Task: estimate the ωB97M-V/SMD//B3LYP-D4 result for Si(OSiH<sub>3</sub>)<sub>2</sub>(OH)-OH + HF<sub>2</sub>⁻ + NH<sub>4</sub>⁺ in water, first intermediate of Si-O bond cleavage (cluster model of SiO<sub>2</sub>) (3 further explicit waters, etchant at 1 mol/L, its parts already together, associative path; at this point: adduct).
Answer: Si-O Wiberg bond order (bond to the leaving group) 0.70, intrinsic atomic orbital charge on the central Si 1.89 e, intrinsic atomic orbital charge on the leaving O -0.90 e and Si-F Wiberg bond order (new bond) 0.43

Task: estimate the ωB97M-V/SMD//B3LYP-D4 result for the first intermediate in the aqueous cleavage of the Si-O bond of Si(OH)3-OSi(OH)2F (a cluster model of SiO2) by water (3 further explicit waters, in pure water, associative path; at this point: adduct).
Answer: Si-O Wiberg bond order (bond to the leaving group) 0.66, intrinsic atomic orbital charge on the central Si 1.90 e and intrinsic atomic orbital charge on the leaving O -1.02 e

Q: What does ωB97M-V/SMD//B3LYP-D4 give for the first transition state in the aqueous cleavage of the Si-O bond of Si(OSiH3)(OH)F-OSiH3 (a cluster model of SiO2) by HO2⁻ (keeping its O-O bond) (3 further explicit waters, etchant at 1 mol/L, associative path; at this point: Si-O forms)?
A: The Si-O Wiberg bond order (bond to the leaving group) is 0.71, the intrinsic atomic orbital charge on the central Si is 1.96 e, the intrinsic atomic orbital charge on the leaving O is -1.02 e and the Si-O Wiberg bond order (forming bond) is 0.17.

Q: What does ωB97M-V/SMD//B3LYP-D4 give for TS1 (Si(OH)<sub>3</sub>-OSi(OH)<sub>2</sub>F + H<sub>3</sub>PO<sub>4</sub>, Si–O cleavage, SiO<sub>2</sub> cluster model, aq.) (3 further explicit waters, etchant at 1 mol/L, associative path; at this point: Si-O forms and 2 H transfers)?
A: The Si-O Wiberg bond order (bond to the leaving group) is 0.69, the intrinsic atomic orbital charge on the central Si is 1.91 e, the intrinsic atomic orbital charge on the leaving O is -1.02 e and the Si-O Wiberg bond order (forming bond) is 0.25.

Task: estimate the ωB97M-V/SMD//B3LYP-D4 result for the first transition state in the aqueous cleavage of the Si-O bond of Si(OSiH3)(OH)2-OH (a cluster model of SiO2) by HO2⁻ (keeping its O-O bond) (3 further explicit waters, etchant at 1 mol/L, associative path; at this point: Si-O forms).
Answer: Si-O Wiberg bond order (bond to the leaving group) 0.73, intrinsic atomic orbital charge on the central Si 1.87 e, intrinsic atomic orbital charge on the leaving O -0.94 e and Si-O Wiberg bond order (forming bond) 0.25

Q: What does ωB97M-V/SMD//B3LYP-D4 give for TS4 of Si-O bond breaking in Si(OH)<sub>2</sub>F-OSi(OH)<sub>3</sub> (SiO<sub>2</sub> cluster model) by H2O in water (4 further explicit waters, in pure water, associative path; at this point: Si-O breaks)?
A: The Si-O Wiberg bond order (bond to the leaving group) is 0.21, the intrinsic atomic orbital charge on the central Si is 1.96 e and the intrinsic atomic orbital charge on the leaving O is -0.87 e.

Q: What does ωB97M-V/SMD//B3LYP-D4 give for the intermediate in the aqueous cleavage of the Si-O bond of Si(C2H5)(CH3)2-OSiH3 (a cluster model of a silylated oxide or low-k film) by HF2⁻ (3 further explicit waters, etchant at 1 mol/L, associative path; at this point: adduct)?
A: The Si-O Wiberg bond order (bond to the leaving group) is 0.45, the intrinsic atomic orbital charge on the central Si is 1.52 e, the intrinsic atomic orbital charge on the leaving O is -0.97 e and the Si-F Wiberg bond order (new bond) is 0.30.

Q: What does ωB97M-V/SMD//B3LYP-D4 give for the first transition state in the aqueous cleavage of the Si-O bond of Si(CH3)(OH)2-OH (a cluster model of a low-k organosilicate) by water (helped by H3PO4) (3 further explicit waters, etchant at 1 mol/L, associative path; at this point: Si-O forms and 2 H transfers)?
A: The Si-O Wiberg bond order (bond to the leaving group) is 0.51, the intrinsic atomic orbital charge on the central Si is 1.80 e, the intrinsic atomic orbital charge on the leaving O is -0.75 e and the Si-O Wiberg bond order (forming bond) is 0.23.